With ωB97M-V//r2SCAN+rVV10, we obtain for the reaction Zr* + 4 Htfac(g) → Zr vacancy holding 4 H + Zr(tfac)4(g) (tfac = trifluoroacetylacetonate) at a top Zr atom (originally bonded to 6 O) on unmodified (-111) face of monoclinic-phase ZrO2 (1.33 nm² supercell) (remark: r2SCAN+rVV10 missed its lab check on which materials etch) an overall reaction energy per removed atom of -2.90 eV.